| compound | space group | functional | result |
|---|---|---|---|
| Cd3 Hg2 S1 Se3 Te1 | Cm | Stillinger-Weber (force field) | shear modulus (Hill average) 24.40 GPa; Young's modulus (Hill average) 63.37 GPa; Poisson's ratio (Hill average) 0.299; longitudinal speed of sound in a polycrystal 3.577 km/s; transverse speed of sound in a polycrystal 1.916 km/s; elastic Debye temperature 208.9 K |
| LiBa2CuO4 | P4/mmm | MACE-MPA-0 (machine-learned potential) | shear modulus (Hill average) 36.16 GPa; Young's modulus (Hill average) 94.06 GPa; elastic constant C11 170.1 GPa; elastic constant C12 26.00 GPa; elastic constant C13 40.34 GPa; elastic constant C33 153.9 GPa |
| Fe1 Pt8 | I4/mmm | SevenNet-l3i5 (machine-learned potential) | shear modulus (Hill average) 63.25 GPa; Young's modulus (Hill average) 177.0 GPa; elastic constant C11 426.3 GPa; elastic constant C12 213.3 GPa; elastic constant C13 254.0 GPa; elastic constant C33 336.6 GPa |
| Ni1 Os1 Pt1 Rh1 | Pmmm | SevenNet-0 (machine-learned potential) | shear modulus (Hill average) 70.69 GPa; Young's modulus (Hill average) 195.1 GPa; Poisson's ratio (Hill average) 0.380; longitudinal speed of sound in a polycrystal 4.718 km/s; transverse speed of sound in a polycrystal 2.079 km/s; elastic Debye temperature 290.7 K |
| CsCuSe | P63/mmc | PET-OMAD-S (machine-learned potential) | shear modulus (Hill average) 26.30 GPa; Young's modulus (Hill average) 64.67 GPa; elastic constant C11 89.62 GPa; elastic constant C12 27.69 GPa; elastic constant C13 17.54 GPa; elastic constant C33 61.90 GPa |
| Ag3 Br1 Se3 Te1 | R3m | GGA-PBEsol | shear modulus (Hill average) 4.49 GPa; Young's modulus (Hill average) 12.96 GPa; elastic constant C11 57.93 GPa; elastic constant C12 33.03 GPa; elastic constant C13 30.58 GPa |
| BaSrS2O8 | P-3m1 | r²SCAN | shear modulus (Hill average) 21.60 GPa; Young's modulus (Hill average) 57.15 GPa; elastic constant C11 85.35 GPa; elastic constant C12 41.92 GPa; elastic constant C13 37.45 GPa |
| Ag5 Sn1 | Amm2 | PET-MAD-S 1.6 (machine-learned potential) | shear modulus (Hill average) 22.73 GPa; Young's modulus (Hill average) 62.11 GPa; Poisson's ratio (Hill average) 0.366; longitudinal speed of sound in a polycrystal 3.304 km/s; transverse speed of sound in a polycrystal 1.518 km/s; elastic Debye temperature 192.7 K |
| Lu3IrO6 | R-3 | MACE-MPA-0 (machine-learned potential) | shear modulus (Hill average) 55.44 GPa; Young's modulus (Hill average) 148.6 GPa; elastic constant C11 242.5 GPa; elastic constant C12 116.9 GPa; elastic constant C13 120.4 GPa; elastic constant C33 197.9 GPa |
| Co3 Mn1 Ni3 V1 | Amm2 | PET-OMat-S (machine-learned potential) | shear modulus (Hill average) 103.5 GPa; Young's modulus (Hill average) 258.7 GPa; Poisson's ratio (Hill average) 0.250; longitudinal speed of sound in a polycrystal 6.017 km/s; transverse speed of sound in a polycrystal 3.474 km/s; elastic Debye temperature 514.7 K |
| C12H10Cl2ZnN2O4 | P-1 | SevenNet-l3i5+D3(BJ) (machine-learned potential) | shear modulus (Hill average) 7.99 GPa; Young's modulus (Hill average) 21.57 GPa; Poisson's ratio (Hill average) 0.349 |
| B6 Cr1 Ta4 V1 | P2/m | MACE-MPA-0 (machine-learned potential) | shear modulus (Hill average) 168.5 GPa; Young's modulus (Hill average) 424.4 GPa; Poisson's ratio (Hill average) 0.260; longitudinal speed of sound in a polycrystal 6.874 km/s; transverse speed of sound in a polycrystal 3.917 km/s; elastic Debye temperature 578.7 K |
| As1 Sb1 Te3 | C2/m | PET-OMAD-S+D3(BJ) (machine-learned potential) | shear modulus (Hill average) 20.87 GPa; Young's modulus (Hill average) 55.08 GPa; Poisson's ratio (Hill average) 0.320 |
| CsRbPtCl4Br2 | I-4m2 | GGA-PBEsol | shear modulus (Hill average) 6.95 GPa; Young's modulus (Hill average) 17.50 GPa; elastic constant C11 22.57 GPa; elastic constant C12 6.08 GPa; elastic constant C13 8.72 GPa |
| Au3 N1 O3 Se1 | R3c | r²SCAN | shear modulus (Hill average) 14.91 GPa; Young's modulus (Hill average) 41.27 GPa; elastic constant C11 87.56 GPa; elastic constant C12 47.72 GPa; elastic constant C13 45.24 GPa |
| Sr2LuInTe4 | P2/m | PBEsol+D3 | shear modulus (Hill average) 25.23 GPa; Young's modulus (Hill average) 63.12 GPa; Poisson's ratio (Hill average) 0.251; longitudinal speed of sound in a polycrystal 3.495 km/s; transverse speed of sound in a polycrystal 2.015 km/s; elastic Debye temperature 208.5 K |